Calculated properties

Calculations on RuAg2Cu3 (P3m1) (-1.2% (0001) biaxial strain) with r2SCAN-L yield a calculated band gap of 0.0 eV.